Task: estimate the HSE result for the (O_i + Ti_Zr) complex in m-zirconium dioxide (charge +1, spin 1/2, about C1 symmetry, nucleus: O with 1 O at 1.35 Å, 1 Ti at 2.11 Å and 2 Zr at 2.37 to 2.42 Å, 1.35 Å from the atom with the most spin).
Answer: principal ¹⁷O hyperfine value (smallest in size) 16.6 MHz, principal ¹⁷O hyperfine value (middle in size) 22.8 MHz, principal ¹⁷O hyperfine value (largest in size) -119 MHz and core-polarization part of the isotropic ¹⁷O hyperfine coupling 36.7 MHz